[ωB97M-V//ωB97X-D3(BJ)] gaseous Zn(OtBu), name: (tert-butoxo)zinc (remark: not checked against measurements): ionization energy without geometry relaxation = 8.18 eV, EA_vert = 1.50 eV, electron affinity (adiabatic) = 1.71 eV, vertical electron detachment energy of the anion = 1.97 eV
[ωB97M-V//ωB97X-D3(BJ)] gas-phase dissociation SiCl4(PMe3)⁺ (in loosely held pieces) → SiCl4 + PMe3⁺ (remark: not checked against measurements): dissociation energy at 0 K = 0.34 eV
[RPBE//rev-vdW-DF2] the reaction CHCHO* + O* → CCHO* + OH* on Mo(321) (remark: not checked against measurements): reaction energy at infinite separation of the adsorbed species = 0.12 eV
[HSE06 (relaxed in HSE06)] F_O defect in a-In-Ga-Zn-O with a cation ratio of In:Ga:Zn = 2:1:1, O site, first-shell In at 2.10, 2.17, 2.19 and 2.38 Å in the undefected cell (remark: a learned potential made the glass; not checked against measurements; one site in one model): reaction energy for filling the oxygen vacancy with ½F2 (charge state 0 → +1, Fermi level at the CBM, negative if favorable) = -4.20 eV, reaction energy for filling the oxygen vacancy with ½F2 (charge state +2 → +1, Fermi level at the CBM, negative if favorable) = -4.98 eV
[RPBE on r²SCAN geometries] Ru atom dissolved interstitially in amorphous Pd80Si20, starting positions at the largest voids, after relaxation, mean over sites (remark: not checked against measurements; a learned potential made the glass): E_sol (ref. bulk Ru) = 1.49 eV
[r²SCAN + a Boltzmann size-effect model] D022 titanium trialuminide, J ⟂ [1-10] within the (111) surface plane, single crystal, diffuse surfaces with p = 0, Strukturbericht D0_22 (remark: not checked against measurements; its bulk resistivity comes from a calculation that missed its lab check): 295 K resistivity of a 5 nm-thick film = 23.8 uOhm cm, 295 K resistivity of a 10 nm-thick film = 17.2 uOhm cm, 295 K resistivity of a 20 nm-thick film = 13.6 uOhm cm
[DLPNO-CCSD(T)/CBS//B3LYP-D4 plus ωB97M-V/SMD solvation with no outer waters] aqueous complexation of [Ag(H2O)5]⁺ by SO4²⁻ yielding [Ag(SO4)(H2O)3]⁻ + 2 H2O, ligand, in any protonation state: sulfate (remark: the same calculation in ωB97M-V/SMD missed its lab check; the method's mean absolute error on like measurements is 9.5 log units; a structure keeps a stray imaginary mode): base-10 logarithm of the binding constant K at 25 °C = 7.5
[a mean-field microkinetic model on rev-vdW-DF2 (worse than guessing on published processes)] thermal ABC-type ALD of WSi2 (A = WO2Cl2, B = SiHCl3, C = H2) on Si-terminated tetragonal WSi2(112), doses: 10 Pa for 2 s then 100 Pa for 10 s then 100 Pa for 10 s, with 5 s purges (remark: this model missed its lab check; some by-products' volatility is assumed; saturation is unsure, as dense layers rebuild the surface; no growth of WSi2, with solid SiO2 favoured; that may be false, as this functional puts deposition too far uphill): net number of Si atoms deposited per unit area per cycle at 200 °C = 0.00 atoms/nm², net number of W atoms deposited per unit area per cycle at 200 °C = 0.00 atoms/nm², net number of Si atoms deposited per unit area per cycle at 300 °C = 0.00 atoms/nm², net number of W atoms deposited per unit area per cycle at 300 °C = 0.00 atoms/nm², net number of Si atoms deposited per unit area per cycle at 400 °C = -0.013 atoms/nm², net number of W atoms deposited per unit area per cycle at 400 °C = -0.0065 atoms/nm²
[RPBE on r²SCAN+rVV10 geometries] one Au atom on free-standing pristine monolayer 1T-HfS2 (remark: the same calculation in r2SCAN+rVV10 missed its lab check; may not be converged): depth of the deepest binding site below the free-atom energy (positive if bound) = 0.33 eV, ETS − E_free atom for penetration through the sheet = 2.17 eV
[B2GP-PLYP-D3(BJ)//ωB97X-D3(BJ)] gaseous Mo(CO), name: carbonylmolybdenum (remark: not checked against measurements; a ground state's spin is unsure): electron affinity (adiabatic) = 0.78 eV, vertical electron detachment energy of the anion = 0.79 eV
[r²SCAN+rVV10] bare RuAl(110), C atom (bonded to 3 H and C; 4.0 Å above the adsorbate-free surface's top heavy atom) of intact adsorbed Si(OEt)4, coverage 1.00 per nm² (remark: at best metastable, as a reacted form is lower): length of the C–H bond = 1.09 Å, d(C–C) = 1.51 Å
[vdW-DF2] Pt(MeCp)Me3 adsorbed on bare NiSi(010), in the setting Pnma, whose b is the shortest axis, coverage 0.89 per nm², reacted: split into PtC8H13 (on Si) and CH3 (on Si), 1 Pt-C bond opened (remark: not checked against measurements; the thin slab distorts; the surface is metastable, as it has a lower form; other products may be lower): adsorption energy of the reacted state relative to the gas-phase molecule (negative if exothermic) = -1.97 eV
[ωB97M-V//ωB97X-D3(BJ)] gaseous W(CO)2(NH3), name: amminedicarbonyltungsten: W 5d character of the vertically ionized orbital = 64 %, O 2p character of the vertically ionized orbital = 20 %, C 2p character of the vertically ionized orbital = 13 %, r.m.s. radius of the orbital that loses an electron on vertical ionisation = 1.7 Å
[r²SCAN+rVV10 with PBEsol's Born charges and ε∞] rutile-phase TiO2 containing 2 Gd in place of Ti and 1 vacant O site per 16 formula units, most stable configuration found, fully relaxed cell, P1 symmetry, parent rutile axes a ≤ b, monodomain response at 0 K and fixed strain (remark: this method missed its lab check; the rutile cell is partly reconstructed; the rutile cell can't hold a distortion that may lower it; the cell is polar, so this may be a frozen ferroelectric's response; undoped rutile TiO2 comes out much too soft): isotropic average of the static dielectric tensor = 80.9, a-axis static dielectric constant = 70.8, static permittivity in the b direction = 61.8, c-axis static dielectric constant = 110
[r²SCAN+rVV10] titanium-doped wurtzite ZnO (2.08% of the cation sites) with 2.08% compensating cation vacancies, zero pressure, single Zn46TiO48 SQS realization, uniform (no nucleation or domain walls) switching through the layered hexagonal structure (remark: this method missed its lab check; real films switch at far lower fields): ideal coercive field from the steepest point of the switching energy profile, forward = 15.2 MV/cm, backward-switching intrinsic Ec, from the steepest gradient of the energy–polarization path = 15.2 MV/cm
[ωB97M-V without VV10//ωB97X-D3(BJ)] gaseous HfCl3Br, name: bromotrichlorohafnium (remark: not checked against measurements): electronic contribution to the mean static polarizability = 15.0 Å^3
[r²SCAN+rVV10] co-substituted orthorhombic HfO2 (space group Pbcn, No. 60) with 12.5% Nb occupancy of the cation sites and 6.25% N occupancy of the anion sites, fully relaxed, single Hf28Nb4O60N4 SQS: effective coordination number of N = 2.4, mean bond distance of N to its bonded neighbours = 1.971 Å
[r²SCAN+rVV10] Er-doped anatase TiO2 with 2 Er substituting for Ti and 1 oxygen vacancy per 8 formula units, most stable configuration found, fully relaxed cell, P1 symmetry (remark: not checked against measurements; the anatase cell is probably only metastable; the anatase cell is partly reconstructed): average Ti–ligand bond length = 1.900 Å, effective coordination number of Ti = 4.9, average Er–ligand bond length = 2.236 Å, effective coordination number of Er = 6.4
[r²SCAN] scandium trialuminide [Pm-3m, #221], free-standing (100) slab, 1.02 nm thick,, conduction along [010] at 300 K, decomposed by atomic-sphere projection, ordered array of 6 hydrogen adatoms per nm² on the upper face of 5 atomic layers ending in aluminum on both sides: relative contribution of adsorbed hydrogen to the ballistic conductance = 1.5 %, G_layer/G_total (ballistic, layer 1 from the top, Al) = 17.5 %, layer-resolved ballistic conductance fraction (layer 2 from the top, mixed Al–Sc plane) = 32.4 %, G_layer/G_total (ballistic, layer 3 from the top, Al) = 8.0 %, layer-resolved ballistic conductance fraction (layer 4 from the top, mixed Al–Sc plane) = 27.0 %, G_layer/G_total (ballistic, layer 5 from the top, Al) = 13.5 %
[ωB97M-V//ωB97X-D3(BJ)] the gas-phase dissociation IrFCl⁻ → IrF + Cl⁻ (remark: not checked against measurements; includes a large, rough spin-orbit shift): dissociation energy at 0 K = 3.24 eV
[optB88-vdW//r²SCAN+rVV10] amorphous SiO2 film surface with an areal OH density of 4.1/nm², reaction O-[C5H13O2Si]* + Hf(MeCp)2Me(OMe) → O-Hf(MeCp)2(OMe)* + [C5H13O2Si]Me (Hf(MeCp)2Me(OMe) = methoxo(methyl)bis(methylcyclopentadienyl)hafnium) at a full inhibitor layer of trimethoxy(propyl)silane (bound by Si(nPr)(OMe)3 + H* → SiC5H13O2* + CH4O; 2.8 per nm²), less one molecule per cell,, A = 1.45 nm² per cell (remark: not checked against measurements; one patch of a glass that a learned potential made; the separated products may be too high; the slab has a lower form): reaction energy including product desorption, relative to the separated reactants = -0.55 eV
[PBE0-D3(BJ)//ωB97X-D3(BJ)] gas-phase ion-pair formation e⁻ + Zn(acac)2 → Zn(acac)⁺ + acac⁻ + e⁻, acac: acetylacetonato (remark: not checked against measurements): thermodynamic threshold energy at 0 K = 8.32 eV
[RPBE//r²SCAN+rVV10] slab of Si0.5Ge0.5(100)-(2×1) with each dimer atom's dangling bond saturated by one H and a further 1.6 O atoms adsorbed per nm², reaction H2O(g) → O(surface) + H2(g), surface area of 1.23 nm² per cell (remark: r2SCAN+rVV10 missed its lab check on metals; a rebuilt layer, which a real surface needn't reach; one random arrangement of the alloy): average reaction energy from zero to this coverage = -0.67 eV
[r²SCAN+rVV10] zero-bias junction of w-Al0.67Sc0.33N(0001) with Si-terminated NiSi2(111) on both sides, 8 cation planes thick, ordered alloy with zigzag chains of the rarer cation, fluorite-type NiSi2 strained to fit the film, abrupt single-domain model, polarized from bottom to top, with one N vacancy in the outermost layer at the bottom interface, one per 83 Å², neutral cell, planes counted from the interface that the polarization points away from (remark: not checked against measurements): out-of-plane polar cation–anion displacement in cation layer 7 = 0.50 Å, out-of-plane polar cation–anion displacement in cation layer 8 = 0.54 Å
[r²SCAN on r²SCAN+rVV10 geometries] unsupported (010) nanosheet comprising 12 cationic layers of orthorhombic Pca21-HfO2, without surface passivation, polar axis along [001] (remark: not checked against measurements): E_surf (mean of both faces) = 2.08 J/m2, energy measured from that of the bulk P21/c monoclinic structure = 346.3 meV per cation, ΔE_bulk of the parent phase relative to the m-phase (P21/c) = 61.7 meV per cation, absolute electrostatic potential energy difference between the vacuum regions on either side of the slab = 0.00 eV
[PBE0-D3(BJ)//ωB97X-D3(BJ)] the gas-phase dissociation TeEtCl → TeEt + Cl (remark: not checked against measurements): dissociation energy at 0 K = 2.70 eV
[B3LYP-D4/C-PCM] first transition state in the aqueous cleavage of the Si-N bond of Si(OH)3-NH2 (a cluster model of silicon nitride) by HF with acetic acid, 3 further explicit waters, etchant at 1 mol/L, its parts already together, associative path; at this point: Si-F forms: length of the Si–N bond to the leaving group = 1.834 Å, magnitude of the imaginary wavenumber = 66 cm⁻¹, Si···F distance for the bond being formed = 2.534 Å, angle between the incoming and leaving groups at the reaction center = 173 °
[ωB97M-V with measured sublimation enthalpies] reaction Rh(C2H4)2Cp(g) + 1/2 H2(g) → Rh(s) + CpH(g) + 2 C2H4(g) (remark: this method missed its lab check): enthalpy of reaction at 298 K = -0.28 eV
[GGA-PBEsol] platinum [Fm-3m, #225], free-standing (111) slab, 0.45 nm thick,, number of atomic layers: 2, T: 300 K, transport axis: [10-1] (remark: not checked against measurements): conductance per unit width in the ballistic limit = 12.1 G₀/nm, ballistic conductance per unit area = 2.07 ×10¹⁵ S/m², per-area ballistic conductance ratio (G/A)/(G/A)_bulk = 0.967, conductivity ratio σ/σ_bulk assuming equal, constant relaxation times = 0.868
[r²SCAN] amorphous InGaZnO4 with a low mass density of 5.24 g cm⁻³, Ga atom (neighbours O at 1.78 and 1.91 Å; H at 1.71 Å; nearest metal Ga at 2.96 Å; 1.69 Å from the defect) with the most spin in its sphere at an O vacancy holding one H (charge 0; as H on metal; the missing O was bonded to 2 Ga and 1 Zn; nearest metals Ga at 1.7 Å, Ga at 1.8 Å, Zn at 3.1 Å, Zn at 3.4 Å and In at 3.8 Å) (remark: not checked against measurements; a learned potential made the glass; this method's Ga and In couplings were 30 to 70% too small in two measured radicals; the isotropic part lacks core polarization; this form is never the stable one in HSE06): isotropic ⁶⁹Ga hyperfine interaction A_iso = 1910 MHz, smallest-magnitude principal component of the ⁶⁹Ga HFC tensor = 1836 MHz, intermediate-magnitude principal value of the ⁶⁹Ga hyperfine tensor = 1841 MHz, ⁶⁹Ga hyperfine tensor eigenvalue of greatest magnitude = 2054 MHz
[PBE0-D3(BJ) on r²SCAN+rVV10 geometries] amorphous Si36N22C28H54 (SiCN:H, [H] = 39 at.%), reaction Si-H + NH3 → Si-NH2 + H2 of one molecule with one Si-H bond, mean from a sample of 3 typical bonds (remark: barely checked against measurements; the glass is a bond-switching model; probably about 0.2 eV too low, to judge by coupled cluster on molecules): activation energy relative to the molecule's lowest-energy state next to the bond = 1.96 eV
[r²SCAN with semicore states] a-In–Ga–Zn–O with cation ratio In:Ga:Zn = 2:1:2, O atom (bonded to 3 In and 1 Zn at 1.97 to 2.32 Å), pristine structure from quench run 2 (remark: such values missed their lab check; a learned potential made the glass): C_Q (e²qQ/h) of ¹⁷O = -1.11 MHz